Calculated properties

We ran r²SCAN on cubic Zn4CrV (F-43m, cubic) and found that its wavelength of the reflectance dip is 470 nm and its reflectivity at the bottom of the spectral dip is 52 %.

When monoclinic GaMg2Ca8 (C2/m, monoclinic) is calculated with r²SCAN, the logarithmic derivative of the magnetic moment with respect to volume is 2.55 and the inverse volume compressibility is 22.6 GPa.

When β-copper(II) pyrophosphate is calculated with r²SCAN, the elastic tensor component C46 is 25.7 GPa.

We ran r²SCAN on rhombohedral Ru8ScY3 (R3m, rhombohedral) and found that its formation energy is -0.30 eV atom⁻¹.

When Ag7Ga (Fm-3m) is calculated with r²SCAN, the D(EF) is 0.24 per eV per atom.

We ran r²SCAN on orthorhombic In3La2Si (Pmm2, orthorhombic) and found that its principal EFG component Vzz at the Si site is -2.73 ×10²¹ V/m² and its quadrupole asymmetry parameter for silicon is 0.46.

We ran HSE06 on triclinic Nb2Te4O13 (P-1, triclinic) and found that its computed band gap is 3.86 eV.

When orthorhombic PtPd5Sr4P6 (Immm, orthorhombic) is calculated with r²SCAN, the shear modulus μ is 49.0 GPa, the tensile modulus is 127 GPa, the Poisson ratio (ν) is 0.29, the ρ is 6.88 g cm⁻³, the inverse volume compressibility is 101 GPa and the universal anisotropy index (5G_V/GR + KV/KR − 6) is 0.11.

We ran r²SCAN on tetragonal Al3Ru4B2 (P4/mmm, tetragonal) and found that its nearest-neighbour bond length d(Ru–B) is 2.14 Å, its nearest-neighbour bond length d(Al–B) is 2.33 Å and its nearest-neighbour bond length d(Ru–Al) is 2.54 Å.

We ran HSE06 on Tb3CrSe6 (Pnnm) (remark: 4f levels left out) and found that its computed band gap is 0.79 eV.

When triclinic Tl2SiSeS2 (P-1, triclinic) is calculated with HSE06, the computed band gap is 2.39 eV.

We ran r²SCAN on Li4Al3Ge3O12Cl (P-43n) and found that its B/G is 1.82, its longitudinal speed of sound is 5.73 km s⁻¹, its shear-wave speed cs is 3.22 km s⁻¹, its average acoustic velocity is 3.59 km s⁻¹, its Debye temperature is 445 K and its minimum lattice thermal conductivity κ_min is 1.2 W/m-K.